DFT results

According to DFT (r2SCAN), orthorhombic Si2GeO6 (space group C222) has a calculated bandgap of 5.36 eV.
According to DFT (PBEsol), monoclinic HfTi3O8 (space group P2/m) has a formation energy from the elements of -3.24 eV per atom.
According to DFT (r2SCAN), tetragonal Hg2GeSe4 (space group I-4) (ε_biax = +1.5% in the (100) plane, all other strains zero) has an average nearest-neighbour interatomic distance of 2.480 Å, a shortest Ge–neighbor distance in the first coordination shell of 2.387 Å and a longest Ge bond length in the first coordination shell of 2.389 Å.
At the WC level, hexagonal W4MoN5 (space group P-6m2) (remark: doubtful: it includes the strain energy of another functional's geometry) shows a formation energy from the elements of -0.32 eV per atom.